Calculated properties

Calculations on the reaction Co(CO)(NO)(N2)(g) → Co(CO)(N2)(g) + NO(g) with PBE0-D3(BJ)//ωB97X-D3(BJ) (remark: not checked against measurements; the double hybrid and the other functionals disagree) yield a bond dissociation energy (BDE) at 0 K of 1.69 eV. Calculations on an O atom (neighbours Zn at 1.98 Å (which has 4 O), In at 2.08 Å (5 O), In at 2.12 Å (5 O)) in amorphous In-Ga-Zn-O (In:Ga:Zn = 5:1:3) (pristine structure from quench run 4, 1 eV line broadening, absolute energy scale set by the measured peak of ZnO) with LAK with a full core hole on r2SCAN geometries (remark: such values missed their lab check; a learned potential made the glass) yield an oxygen K-edge photoabsorption onset (defined by σ reaching 0.25 Mb) of 530.94 eV, a center of mass of the O K-edge XAS spectrum between 528 and 548 eV of 538.06 eV, an O K-edge XAS peak position (1st of 4 peaks) of 532.9 eV, an O K-edge NEXAFS peak energy (2nd peak out of 4) of 534.6 eV, an O K-edge absorption peak energy (3rd of 4 peaks) of 538.6 eV and an O K-edge XANES peak energy (peak 4 of 4) of 544.4 eV. With CCSD(T)//PBE0-D3(BJ), we obtain for the gas-phase reaction NbF3 → NbF2 + F (remark: not checked against measurements; a ground state's spin is unsure) an enthalpy change for the reaction at 298 K of 544.5 kJ mol⁻¹. With B2GP-PLYP-D3(BJ)//ωB97X-D3(BJ), we obtain for the gas-phase dissociative electron attachment e⁻ + BMe2(OSiMe3) → BMe(OSiMe3) + CH3⁻ (remark: not checked against measurements) a thermochemical threshold at 0 K of 4.27 eV. Calculations on an O atom (bonded to 3 Al at 1.74 to 1.92 Å; 1.0 Å into the amorphous Al2O3 from the interface) in a stack of a-Al2O3/a-SiO2 stack with HSE06 hybrid DFT (remark: one small model of the interface) yield a net charge on O from ground-state IAO population analysis of -0.91 e. Calculations on gaseous CuH(CH3)Cl with PW6B95-D3(BJ)//ωB97X-D3(BJ) (remark: the singlet is spin-contaminated, so the true gap may be twice this; a species has a lower, rearranged form) yield an energy of the singlet state with respect to the triplet state of 12.0 kJ mol⁻¹. With ωB97M-V//ωB97X-D3(BJ), we obtain for gaseous SnCl(NH2) (name: amidochlorotin) an energy change of the cation on relaxation from the neutral geometry of -0.63 eV and an energy of the relaxed anion relative to the anion at the neutral geometry of -0.37 eV. Calculations on the gas-phase reaction ZrI4 + H2O → ZrI3(OH) + HI with CCSD(T)//PBE0-D3(BJ) (remark: not checked against measurements) yield a ΔH(298 K) of reaction of 9.3 kJ mol⁻¹. Calculations on an O atom (bonded to 3 In; 2.62 Å from the defect) at an O vacancy holding one H (charge +1; as H on metal; the missing O was bonded to 4 In; nearest metals In at 2.1 Å, In at 2.2 Å, In at 2.3 Å, In at 2.6 Å and In at 3.5 Å) in amorphous In-Ga-Zn-O (In:Ga:Zn = 10:1:1) with HSE06 on r2SCAN geometries (remark: such values missed their lab check; a learned potential made the glass) yield an oxygen-17 quadrupolar coupling C_Q of 5.49 MHz. With PBE0-D3(BJ)/SMD//B3LYP-D4 with 12 explicit outer waters, we obtain for the aqueous half-reaction [VOF2(OH)(H2O)2] + H⁺ + e⁻ ⇌ [VOF2(H2O)3] (remark: the method's mean absolute error on like measurements is 0.19 V; a species may have a lower form) a standard redox potential (vs. SHE) of 1.25 V. Calculations on O-site P (P(O)) in monoclinic ZnGaInO4 in P2/m (Ga and Zn ordered in rows, charge -1, on the O site with 1 Zn at 1.98 Å and 3 In at 2.15 to 2.17 Å, atom: Zn with 4 O at 2.00 to 2.10 Å and 1 P at 2.17 Å, 2.2 Å from the defect) with r2SCAN meta-GGA yield a QTAIM atomic charge of Zn in the ground state of 1.15 e and a shift in the QTAIM atomic charge of Zn from its value in the defect-free crystal of -0.18 e. Calculations on an In atom (neighbours O at 2.04, 2.05, 2.06 and 2.07 Å; nearest metal Zn at 3.10 Å; 4.34 Å from the defect) at an O vacancy holding one H (charge 0; as H on metal; the missing O was bonded to 1 In and 3 Zn; nearest metals Zn at 1.9 Å, Zn at 2.0 Å, In at 2.2 Å, Zn at 2.2 Å and Zn at 3.1 Å) in amorphous In-Ga-Zn-O (In:Ga:Zn = 5:1:6) with HSE06 on r2SCAN geometries (remark: not checked against measurements; a learned potential made the glass; it may ionize in a larger cell; this method's Ga and In couplings were 30 to 70% too small in two measured radicals; the isotropic part lacks core polarization; this form is never the stable one in HSE06) yield a Fermi contact term for ¹¹⁵In of 258 MHz, a smallest-magnitude principal value of the ¹¹⁵In hyperfine tensor of 254 MHz, a second-strongest principal hyperfine coupling to the indium-115 nucleus of 254 MHz and a largest-magnitude principal value of the ¹¹⁵In hyperfine tensor of 265 MHz. Calculations on (CH3)2NNH2 on the (111) surface of iridium precovered with 9.7 fluorine atoms per nm² (A = 1.03 nm²) with optB88-vdW//rev-vdW-DF2 (remark: the same calculation in rev-vdW-DF2 missed its lab check on clean surfaces) yield an E_ads (negative if bound) of -3.90 eV and an adsorption energy relative to that on the clean surface (positive = destabilized) of -2.07 eV. With r2SCAN+rVV10, we obtain for TiO2 in the rutile structure with Ti partially replaced by In and Sb (1 and 1, respectively, in 8 formula units) (most stable configuration found, cell and ions fully relaxed, Cm symmetry, ideal rutile axes (a ≤ b)) (remark: this method missed its lab check; the cell is polar, so this may be a frozen ferroelectric's response; undoped rutile TiO2 comes out much too soft) a soft-mode frequency ω_s in the a direction of 85 cm⁻¹, a wavenumber of the soft transverse optical phonon polarised along b of 85 cm⁻¹, a soft TO mode frequency for E ∥ c of 80 cm⁻¹, a Δε_soft/ε_ion along a of 0.29, a soft-mode share of the b-axis lattice permittivity of 0.29 and a soft-mode dielectric strength normalised to the sum over all polar phonons (E ∥ c) of 0.47. With r2SCAN+rVV10, we obtain for lone rhodium atom on a free-standing one-layer 1T-PtS2 membrane with two S vacancies, one in each face and as near each other as possible (remark: not checked against measurements; the empty opening is metastable) a penetration barrier through the sheet from the landing site of 1.90 eV. With DFT (PBEsol), we obtain for tetragonal (P42/nmc) ZrO2 co-doped with Al on 3.12% and Y on 3.12% of the cation sites, with compensating vacancies on 1.56% of the O sites (σ = 0, single SQS configuration, Zr30AlYO63) (remark: not checked against measurements) a pseudocubic short-axis length of 5.070 Å, an intermediate pseudocubic lattice constant of 5.072 Å and a longest cell edge in the pseudocubic setting of 5.168 Å. Calculations on an Al atom (bonded to O and 2 C, and to 3 Ru of the surface) of intact adsorbed AlMe2(OiPr) on pristine Ru(0001) (0.99 nm⁻² coverage) with r2SCAN ΔSCF on r2SCAN+rVV10 geometries (remark: its lab check passed, but had no case like this; its calibration, in a metal, may not carry over; at best metastable, as a reacted form is lower) yield a binding energy of the Al 2p3/2 photoemission line (zero at the Fermi level, calibrated using one measured line) of 72.85 eV. Calculations on interstitial P in zinc-blende InP in F-43m (charge +1, atom: P with 2 P at 2.22 Å and 1 In at 2.46 Å, part of the defect) with HSE06 ΔSCF on r2SCAN geometries (remark: such values missed their lab check, which had only other elements; one k-point can split like atoms by about 0.3 eV) yield a ΔE_B(P 2p) relative to the perfect crystal of 0.90 eV. Calculations on a Zn atom (with a share of the trapped electrons; neighbours O at 1.89 and 1.97 Å; nearest metal Ga at 2.37 Å; 2.52 Å from the defect) at an O vacancy holding one H (charge -1; as H on metal; the missing O was bonded to 2 Ga and 1 Zn; nearest metals Ga at 1.8 Å, Zn at 2.0 Å, Ga at 2.4 Å, Zn at 2.5 Å and Zn at 3.1 Å) in amorphous In-Ga-Zn-O (In:Ga:Zn = 1:3:6) with LAK ΔSCF on r2SCAN geometries (remark: not checked against measurements; a learned potential made the glass; it may ionize in a larger cell; metals trap two of the electrons, and in HSE06 such forms are almost never as stable as charge +1; without the cell's charged background, about 0.2 eV higher per unit of positive charge) yield a Zn 2p XPS binding energy shift vs. the mean over Zn atoms in the defect-free film of -0.22 eV. Calculations on the aqueous cleavage of the Si-N bond of Si(NH2)2-NH in the ring Si(NH2)2NH(SiH2NH) (a cluster model of silicon nitride) by water (in neat water with 3 additional explicit waters, associative route) with LC-ωPBE-D3(BJ)/SMD//B3LYP-D4 (remark: this method missed its lab check; in ωB97M-V/SMD it lies below a neighboring minimum, so is no barrier from that side) yield a ΔG(TS3, Si–N cleavage + H transfer) vs. separated reactants at 25 °C of -25.7 kJ mol⁻¹. Calculations on the gas-phase proton-transfer reaction RhCl(CO)2 + H2O2 → Rh(OOH)(CO)2 + HCl with r2SCAN-D4//ωB97X-D3(BJ) (remark: the same calculation in ωB97M-V missed its lab check on activation energies; the saddle lies below the separated products) yield an enthalpy barrier at 298 K with respect to the free reactants on the singlet potential energy surface of -8.0 kJ mol⁻¹. Calculations on the ligand transfer F* + BCl3 → Cl* + BFCl2, which hands Cl to a top Hf atom (originally bonded to 6 F) on amorphous-state HfF4 (cell area 1.39 nm²) with RPBE//r2SCAN+rVV10 (remark: not checked against measurements; one site of one small amorphous model) yield a pre-reaction adsorption energy, negative for a bound state of 0.47 eV, an energy of the separated products relative to the separated reactants of -0.21 eV, an energy of the adsorbed products relative to the separated reactants, before desorption of 0.41 eV and a product desorption energy of -0.61 eV. Calculations on gaseous RhH3 (name: rhodium trihydride) with PBE0-D3(BJ)//ωB97X-D3(BJ) (remark: not checked against measurements) yield an IP_vert of 9.34 eV, an adiabatic ionization energy (rearranged cation) of 8.48 eV, a VEA of 0.17 eV, an EA (adiabatic) of 0.50 eV and a first VDE of the corresponding monoanion of 2.74 eV. With HSE06 hybrid DFT, we obtain for Si-site B (B(Si)) in alpha-quartz SiO2 (most favourable atomic arrangement for each defect charge) (remark: not checked against measurements) a relaxation volume in charge state -1 with the Fermi level at the valence band maximum of -15.4 Å³, a relaxation volume at charge -1, Fermi level at the bottom of the conduction band of -32.3 Å³, a strain derivative of the defect formation energy, dE_f/dε, for biaxial tension in the (001) plane, q = -1, E_F at the VBM of 48 meV/%, a lowest slope of formation energy vs. tensile strain among defect orientations, uniaxial stress along [100], charge -1, Fermi level at the valence band maximum of 7 meV/% and a maximum strain derivative of the defect formation energy over orientations, uniaxial tension along [100], charge state -1, Fermi level at the VBM of 31 meV/%.